Simulation summary

At the transition-state theory on r2SCAN+rVV10 level, the reaction O-[C3H9Si]* + Ru(EtCp)2 → O-Ru(EtCp)* + [C3H9Si]EtCp (Ru(EtCp)2 = bis(ethylcyclopentadienyl)ruthenium) at a full inhibitor layer of (dimethylamino)trimethylsilane (bound by SiMe3(NMe2) + H* → SiC3H9* + C2H7N; 2.8 per nm²), less one molecule per cell, on amorphous SiO2 with 4.1 OH per nm² (1.45 nm² cell, gas at 10 Pa) (remark: not checked against measurements; a higher saddle may lie on the way; from a constrained structure, not a true saddle; one patch of a glass that a learned potential made; the separated products may be too high; the slab has a lower form; with estimated vibrations) shows a log10 of the net turnover frequency in s⁻¹ at 150 °C, neglecting competing reactions of -41.7, a log10 of the net turnover frequency in s⁻¹ at 250 °C, neglecting competing reactions of -34.3 and a log10 of the net turnover frequency in s⁻¹ at 350 °C, neglecting competing reactions of -29.3.